Computed values

B jump between two O neighbors of Si⁴⁺ around site 90 in oxygen-deficient amorphous SiO2 (one O vacancy, Si-O-Si = 138° and 123°); HSE06 hybrid DFT; migration barrier height ΔE_m: 2.24 eV
S migration along the Si⁰–Si²⁺–O path at the Si(001)/SiO2 interface under -1.5% strain (model A, entry 52, Si–Si distance 2.40 Å, Si–O–Si angle 148°); r2SCAN (VASP, on a learned potential's structure); migration barrier height ΔE_m: 3.27 eV
silicon atom hopping along the O-Si⁴⁺-O linkage in model B of the amorphous SiO2 network (around site 110, Si-O-Si bond angles of 144° and 135°); HSE06 (CP2K, on relaxed structures, auxiliary basis: admm-tz2p, force limit: 0.015); migration barrier height ΔE_m: 0.1 eV
Si⁰ → Si²⁺ → O hop of Sb in Si(110)/SiO2 interface model C (entry 46, d_Si-Si = 2.36 Å, θ_Si-O-Si = 141°); HSE06 (CP2K, on a learned potential's structure, mesh: 2); migration barrier height ΔE_m: 0.51 eV